Calculations on an isolated neutral Mn–Sb atom pair (most stable electronic state found, E = 0 for the dissociated atoms) with scalar-relativistic Hartree-Fock (remark: not checked against measurements) yield a V(r = 0.3 Å) of 8117.8 eV, a V(r = 0.35 Å) of 5483.2 eV, a V(r = 0.4 Å) of 3843.8 eV, a V(r = 0.45 Å) of 2784.3 eV, a V(r = 0.5 Å) of 2038.1 eV and a V(r = 0.6 Å) of 1096.8 eV.

Calculations on a homonuclear pair of neutral indium atoms in isolation (most stable electronic state found, E = 0 for the dissociated atoms) with scalar-relativistic r2SCAN (remark: not checked against measurements) yield a V(r = 0.35 Å) of 9063.1 eV, a V(r = 0.4 Å) of 6277.7 eV, a V(r = 0.45 Å) of 4554.5 eV, a V(r = 0.5 Å) of 3396.1 eV, a V(r = 0.6 Å) of 1934.3 eV and a V(r = 0.7 Å) of 1114.3 eV.

Calculations on an isolated neutral Si–Tl atom pair (most stable electronic state found, E = 0 for the dissociated atoms) with scalar-relativistic CCSD(T) (remark: not checked against measurements; lacks spin-orbit coupling, which matters here) yield a V(r = 1 Å) of 137.4 eV, a V(r = 1.1 Å) of 87.71 eV, a V(r = 1.2 Å) of 56.95 eV, a V(r = 1.3 Å) of 37.38 eV, a V(r = 1.4 Å) of 24.58 eV and a V(r = 1.5 Å) of 16.03 eV.

With scalar-relativistic MP2, we obtain for an isolated neutral Mn–Cd atom pair (most stable electronic state found, E = 0 for the dissociated atoms) (remark: not checked against measurements; less sure, as one determinant describes the pair poorly) a V(r = 1.2 Å) of 63.59 eV.

Calculations on an isolated neutral Mg–K atom pair (most stable electronic state found, E = 0 for the dissociated atoms) with scalar-relativistic PBE0 (remark: not checked against measurements) yield a V(r = 2.6 Å) of 0.981 eV, a V(r = 2.8 Å) of 0.521 eV, a V(r = 3 Å) of 0.219 eV, a V(r = 3.25 Å) of -0.002 eV and a V(r = 3.5 Å) of -0.111 eV.

With scalar-relativistic CCSD(T), we obtain for an isolated neutral Si–Kr atom pair (most stable electronic state found, E = 0 for the dissociated atoms) (remark: not checked against measurements) a V(r = 1.8 Å) of 5.167 eV, a V(r = 2 Å) of 2.449 eV, a V(r = 2.2 Å) of 1.157 eV, a V(r = 2.4 Å) of 0.527 eV, a V(r = 2.6 Å) of 0.215 eV and a V(r = 2.8 Å) of 0.063 eV.

Calculations on an isolated neutral Ru–Pt atom pair (most stable electronic state found, E = 0 for the dissociated atoms) with scalar-relativistic MP2 (remark: not checked against measurements) yield a V(r = 0.4 Å) of 7773.6 eV and a V(r = 1 Å) of 249.6 eV.

Calculations on an isolated neutral Cu–Mo atom pair (most stable electronic state found, E = 0 for the dissociated atoms) with scalar-relativistic ωB97M-V (remark: not checked against measurements) yield a V(r = 0.7 Å) of 559.1 eV, a V(r = 0.8 Å) of 320.0 eV, a V(r = 0.9 Å) of 192.0 eV, a V(r = 1 Å) of 118.6 eV, a V(r = 1.1 Å) of 74.23 eV and a V(r = 1.2 Å) of 46.75 eV.

Calculations on an isolated neutral Nb–Tl atom pair (most stable electronic state found, E = 0 for the dissociated atoms) with scalar-relativistic MP2 (remark: not checked against measurements; lacks spin-orbit coupling, which matters here) yield a V(r = 1.1 Å) of 181.7 eV, a V(r = 1.2 Å) of 120.1 eV, a V(r = 1.3 Å) of 80.55 eV, a V(r = 1.4 Å) of 54.21 eV, a V(r = 1.5 Å) of 36.52 eV and a V(r = 1.6 Å) of 24.52 eV.

With scalar-relativistic MP2, we obtain for an isolated neutral Ba–Tl atom pair (most stable electronic state found, E = 0 for the dissociated atoms) (remark: not checked against measurements; lacks spin-orbit coupling, which matters here) a V(r = 2 Å) of 9.503 eV, a V(r = 2.2 Å) of 4.712 eV, a V(r = 2.4 Å) of 2.061 eV, a V(r = 2.6 Å) of 0.673 eV and a V(r = 2.8 Å) of 0.004 eV.

Calculations on an isolated pair of neutral B and Sn atoms (lowest electronic state found, relative to the separate atoms) with scalar-relativistic MP2 (remark: not checked against measurements) yield a V(r = 0.4 Å) of 993.3 eV, a V(r = 0.45 Å) of 736.7 eV, a V(r = 0.5 Å) of 556.9 eV, a V(r = 0.6 Å) of 320.4 eV, a V(r = 0.7 Å) of 187.7 eV and a V(r = 0.8 Å) of 113.9 eV.

With scalar-relativistic r2SCAN, we obtain for an isolated neutral Al–Cr atom pair (most stable electronic state found, E = 0 for the dissociated atoms) (remark: not checked against measurements) a V(r = 1.6 Å) of 5.314 eV, a V(r = 1.8 Å) of 1.949 eV, a V(r = 2 Å) of 0.236 eV, a V(r = 2.2 Å) of -0.557 eV and a V(r = 2.4 Å) of -0.921 eV.

With scalar-relativistic PBE0, we obtain for an isolated neutral Ni–Xe atom pair (most stable electronic state found, E = 0 for the dissociated atoms) (remark: not checked against measurements) a V(r = 0.7 Å) of 704.3 eV, a V(r = 0.8 Å) of 427.3 eV, a V(r = 0.9 Å) of 258.3 eV, a V(r = 1 Å) of 157.3 eV, a V(r = 1.1 Å) of 97.61 eV and a V(r = 1.2 Å) of 61.63 eV.

With scalar-relativistic ωB97M-V, we obtain for an isolated neutral B–Fe atom pair (most stable electronic state found, E = 0 for the dissociated atoms) (remark: not checked against measurements) a V(r = 0.35 Å) of 757.9 eV, a V(r = 0.4 Å) of 540.7 eV, a V(r = 0.45 Å) of 396.3 eV, a V(r = 0.5 Å) of 293.2 eV, a V(r = 0.6 Å) of 159.6 eV and a V(r = 0.7 Å) of 87.35 eV.

With scalar-relativistic MP2, we obtain for an isolated neutral Li–Br atom pair (most stable electronic state found, E = 0 for the dissociated atoms) (remark: not checked against measurements) a V(r = 0.1 Å) of 7369.6 eV, a V(r = 0.2 Å) of 2117.2 eV, a V(r = 0.25 Å) of 1323.7 eV, a V(r = 0.3 Å) of 892.8 eV, a V(r = 0.35 Å) of 637.5 eV and a V(r = 0.4 Å) of 470.3 eV.

Calculations on an isolated neutral Al–Re atom pair (most stable electronic state found, E = 0 for the dissociated atoms) with scalar-relativistic MP2 (remark: not checked against measurements; lacks spin-orbit coupling, which matters here) yield a V(r = 0.9 Å) of 181.9 eV, a V(r = 1 Å) of 115.3 eV, a V(r = 1.1 Å) of 74.04 eV, a V(r = 1.2 Å) of 48.22 eV, a V(r = 1.3 Å) of 31.77 eV and a V(r = 1.4 Å) of 20.76 eV.

Calculations on an isolated neutral W–Ir atom pair (most stable electronic state found, E = 0 for the dissociated atoms) with scalar-relativistic PBE0 (remark: not checked against measurements; lacks spin-orbit coupling, which matters here) yield a V(r = 1.8 Å) of -1.195 eV and a V(r = 2 Å) of -3.882 eV.

Calculations on an isolated neutral W–Tl atom pair (most stable electronic state found, E = 0 for the dissociated atoms) with scalar-relativistic ωB97M-V (remark: not checked against measurements; lacks spin-orbit coupling, which matters here) yield a V(r = 2 Å) of 4.768 eV, a V(r = 2.2 Å) of 0.972 eV, a V(r = 2.4 Å) of -0.791 eV and a V(r = 2.6 Å) of -1.524 eV.

Calculations on an isolated neutral Ge–Bi atom pair (most stable electronic state found, E = 0 for the dissociated atoms) with scalar-relativistic MP2 (remark: not checked against measurements) yield a V(r = 0.8 Å) of 595.5 eV, a V(r = 0.9 Å) of 364.5 eV and a V(r = 1 Å) of 225.1 eV.

Calculations on an isolated neutral Sc–Fe atom pair (most stable electronic state found, E = 0 for the dissociated atoms) with scalar-relativistic MP2 (remark: not checked against measurements; far from CCSD(T), as second order isn't enough) yield a V(r = 1.1 Å) of 24.70 eV, a V(r = 1.2 Å) of 9.723 eV and a V(r = 1.3 Å) of 0.829 eV.

With scalar-relativistic ωB97M-V, we obtain for an isolated neutral B–W atom pair (most stable electronic state found, E = 0 for the dissociated atoms) (remark: not checked against measurements) a V(r = 0.15 Å) of 10802.6 eV, a V(r = 0.2 Å) of 5944.9 eV, a V(r = 0.25 Å) of 3613.7 eV, a V(r = 0.3 Å) of 2357.4 eV, a V(r = 0.35 Å) of 1599.9 eV and a V(r = 0.4 Å) of 1112.4 eV.

Calculations on an isolated neutral Si–Lu atom pair (most stable electronic state found, E = 0 for the dissociated atoms) with scalar-relativistic ωB97M-V (remark: not checked against measurements) yield a V(r = 0.6 Å) of 773.2 eV, a V(r = 0.7 Å) of 452.5 eV, a V(r = 0.8 Å) of 282.6 eV, a V(r = 0.9 Å) of 182.3 eV, a V(r = 1 Å) of 117.6 eV and a V(r = 1.1 Å) of 75.65 eV.

Calculations on an isolated neutral C–La atom pair (most stable electronic state found, E = 0 for the dissociated atoms) with scalar-relativistic Hartree-Fock (remark: not checked against measurements) yield a V(r = 0.45 Å) of 942.5 eV, a V(r = 0.5 Å) of 698.1 eV, a V(r = 0.6 Å) of 400.5 eV, a V(r = 0.7 Å) of 244.8 eV, a V(r = 0.8 Å) of 155.8 eV and a V(r = 0.9 Å) of 99.17 eV.

Calculations on an isolated neutral Ga–Pt atom pair (most stable electronic state found, E = 0 for the dissociated atoms) with scalar-relativistic CCSD(T) (remark: not checked against measurements) yield a V(r = 0.9 Å) of 298.9 eV.